{"formula": "defect chalcopyrite In2CdSe4", "xc": "r²SCAN+rVV10", "magnetic moment [μB per atom]": 0.00}
{"formula": "beta-Y2Si2O7", "sg": "#12", "xc": "r2SCAN", "magnetic moment [μB per atom]": 0.00}
{"formula": "GeNbTe6", "sg": "#12", "xc": "r²SCAN+rVV10", "magnetic moment [μB per atom]": 0.00}
{"formula": "Pb2MgLi6", "sg": "#164", "xc": "r2SCAN", "magnetic moment [μB per atom]": 0.00}
{"formula": "Fe2P2O7", "sg": "P-1", "xc": "r²SCAN+U", "magnetic moment [μB per atom]": 0.00}
{"formula": "chalcopyrite InAgS2", "xc": "HSEsol", "magnetic moment [μB per atom]": 0.00}
{"formula": "chalcopyrite InLiSe2", "xc": "HSE06", "magnetic moment [μB per atom]": 0.00}
{"formula": "Sn2Rb2O3", "sg": "#62", "xc": "r²SCAN+rVV10", "magnetic moment [μB per atom]": 0.00}
{"formula": "ZrTe4", "sg": "#124", "xc": "optB86b-vdW", "magnetic moment [μB per atom]": 0.00}
{"formula": "CuSr2O2Br", "sg": "#166", "xc": "r²SCAN+U+rVV10", "magnetic moment [μB per atom]": 0.00}
{"formula": "BiGe2Te4", "sg": "#63", "xc": "r²SCAN+rVV10", "magnetic moment [μB per atom]": 0.00}
{"formula": "CaCoGeO4", "sg": "Pnma", "xc": "r²SCAN+U", "remark": "the magnetic order is undecided", "magnetic moment [μB per atom]": 0.43}
{"formula": "PbBi2S4", "sg": "Pnma", "xc": "HSEsol", "magnetic moment [μB per atom]": 0.00}
{"formula": "Hf2La2O7 pyrochlore", "xc": "HSEsol", "magnetic moment [μB per atom]": 0.00}
{"formula": "PaTlO3", "sg": "#221", "xc": "PBEsol", "magnetic moment [μB per atom]": 0.00}
{"formula": "FeBi2NaO6", "sg": "#4", "xc": "r²SCAN+U", "magnetic moment [μB per atom]": 0.00}